Simulation summary

The (211) face of ZrPt$_{6}$Sn (Fm-3m) was studied in r2SCAN, where its γ$_{surf}$ equals 1.88 J m-2.
Within r2SCAN, the (111) face of Zr$_{3}$Si (P4$_{2}$/n) is found to have a γ$_{surf}$ of 1.95 J m-2.
Within r2SCAN, the (015) face of Ta$_{3}$B$_{4}$ (Immm) is found to have a γ$_{surf}$ of 2.90 J m-2.
Within r2SCAN, the (3 1 1) facet of CoAlF6 (Fm-3m, #225) (remark: may be polar) is found to have a γ$_{surf}$ of 0.73 J m-2.
Within r2SCAN, the (10-14) face of Pb$_{2}$La$_{15}$Ga$_{2}$Al$_{13}$O$_{48}$ (R3) (remark: may be polar) is found to have a γ$_{surf}$ of 1.42 J m-2.
Within r2SCAN, the (221) face of WFeIr$_{2}$ (Cmcm) is found to have a γ$_{surf}$ of 2.87 J m-2.
The (112) face of WMoCo$_{2}$B$_{2}$ (Pmn2$_{1}$) (non-spin-polarized) was studied in r2SCAN, where its γ$_{surf}$ equals 3.41 J m-2.
Within r2SCAN, the (2-1-13) face of In$_{2}$TiWB$_{4}$O$_{6}$N$_{4}$ (P312) is found to have a γ$_{surf}$ of 1.11 J m-2.
Within r2SCAN, the (211) surface of YInAl2O6 (Pmc21) is found to have a γ$_{surf}$ of 1.57 J m-2.
Within r2SCAN, the (331) face of Sc$_{2}$CoRu (Fm-3m) is found to have a γ$_{surf}$ of 2.01 J m-2.
The (110) face of BeZnAl$_{2}$As$_{2}$Te$_{2}$ (P-42$_{1}$m) was studied in r2SCAN, where its γ$_{surf}$ equals 0.60 J m-2.
Within r2SCAN, the (1 1 0) facet of Be10AlCl3F20 (C2, #5) is found to have a γ$_{surf}$ of 0.17 J m-2.
Within r2SCAN, the (110) face of FeTi$_{2}$N$_{3}$ (P2$_{1}$/m) is found to have a γ$_{surf}$ of 1.31 J m-2.
The (11-20) face of nickel(II) telluride (R3m) (non-spin-polarized) was studied in r2SCAN, where its γ$_{surf}$ equals 0.51 J m-2.
The (112) face of ZrRh$_{2}$Bi (I4/mmm) was studied in PBEsol, where its γ$_{surf}$ equals 1.06 J m-2.
Within r2SCAN, the (201) surface of Mo2GeB2 (P4/mbm) is found to have a γ$_{surf}$ of 1.40 J m-2.
Within r2SCAN, the (331) face of full-Heusler LiPd$_{2}$Si is found to have a γ$_{surf}$ of 1.09 J m-2.
Within r2SCAN, the (210) surface of Ni2ZrSn (Fm-3m) (no spin) is found to have a γ$_{surf}$ of 1.78 J m-2.
The (110) face of Zn$_{6}$As$_{3}$Br$_{2}$Cl (I2$_{1}$2$_{1}$2$_{1}$) was studied in r²SCAN+rVV10, where its γ$_{surf}$ equals 0.47 J m-2.
Within r2SCAN, the (100) face of UHf$_{3}$C$_{4}$ (Pm-3m) is found to have a γ$_{surf}$ of 1.49 J m-2.
The (010) surface of AcTaO4 (C2/c) was studied in r²SCAN+rVV10, where its γ$_{surf}$ equals 0.86 J m-2.
The (130) surface of Sc7O6N2 (Cmcm) was studied in r2SCAN, where its γ$_{surf}$ equals 1.38 J m-2.
The (019) face of Pd$_{2}$RhSbTe$_{2}$ (Pnma) was studied in PBEsol (remark: perhaps lowered by a distortion), where its γ$_{surf}$ equals 0.79 J m-2.
The (010) face of Ti$_{3}$V$_{5}$Co$_{8}$Cu$_{3}$Si$_{8}$ (Pmm2) (non-spin-polarized) was studied in r2SCAN, where its γ$_{surf}$ equals 2.48 J m-2.